Simulation summary

Within DFT-r2SCAN, Sn4S7Te (space group R3m) is found to have an average electron effective mass of 0.38 m_0.
TaK2FrO4 (space group I-42m, no. 121) was studied in HISS, where its average electron effective mass equals 0.48 m_0.
Within r2SCAN+D3(BJ)-ATM, GaAg2LaS4 (space group I-4, no. 82) is found to have an average electron effective mass of 0.36 m_0.
Within DFT-r2SCAN, GaAl6P2As5 (space group R3m) is found to have an average electron effective mass of 0.33 m_0.
LiRbTe (space group P-6m2, no. 187) was studied in LMBJ, where its average electron effective mass equals 0.36 m_0.
Within vdW-DF-cx, Al3In2As3Sb2 (space group Imm2, no. 44) is found to have an average electron effective mass of 0.05 m_0.
Au2ThRb2Te4 (space group C2/m, no. 12) was studied in DFT-PBEsol (remark: doubtful), where its average electron effective mass equals 0.48 m_0.
half-Heusler BiNiY (space group F-43m, no. 216) (under 8 GPa pressure) was studied in WC (remark: doubtful: the gap is so narrow that the bands may be inverted), where its average electron effective mass equals 0.68 m_0.
AuCsO2 (space group C2/m, no. 12) was studied in DFT-r2SCAN (remark: doubtful: two programs disagree under PBEsol), where its average electron effective mass equals 1.54 m_0.
Within LMBJ, InAlSi2S6 (space group Cm, no. 8) is found to have an average electron effective mass of 0.57 m_0.
Within r2SCAN+D3(BJ), Zn2MgS2Se (space group I-4m2, no. 119) is found to have an average electron effective mass of 0.20 m_0.
Mg2CdTe2Se (space group Cmc21) was studied in mTASK, where its average electron effective mass equals 0.32 m_0.
Ti3CO8 (space group P1, no. 1) was studied in DFT-HSE06, where its average electron effective mass equals 2.99 m_0.
Within HISS, TlAl2Ir3Mn3Ta3 (space group Imm2, no. 44) (remark: doubtful) is found to have an average electron effective mass of 0.33 m_0.
Within DFT-PBEsol, Rb2NaLiTe2 (space group P-4m2) is found to have an average electron effective mass of 0.22 m_0.
Within LDA (VWN), SnSrAg2Cl6 (space group R3, no. 146) is found to have an average electron effective mass of 1.05 m_0.
Within DFT-r2SCAN, Ag2AlBTe3Se (space group P1) is found to have an average electron effective mass of 0.15 m_0.
Within TASK, AlGaAsSb (space group P3m1, no. 156) is found to have an average electron effective mass of 0.28 m_0.
BiNa2KO4 (space group I-42m, no. 121) was studied in DFT-r2SCAN, where its average electron effective mass equals 0.57 m_0.
Within mBEEF, P2Se (space group P21/m, no. 11) is found to have an average electron effective mass of 0.25 m_0.
Mg2Sb2Se3SI2 (space group Cm) was studied in DFT (LDA), where its average electron effective mass equals 0.28 m_0.
Within DFT-PBEsol, TlLi5O4 (space group P2/m, no. 10) is found to have an average electron effective mass of 0.46 m_0.
HfZn2O4 (space group C2/m, no. 12) was studied in DFT-PBEsol, where its average electron effective mass equals 0.34 m_0.
Within DFT-r2SCAN, BaBe2As2 (space group I4/mmm) is found to have an average electron effective mass of 0.50 m_0.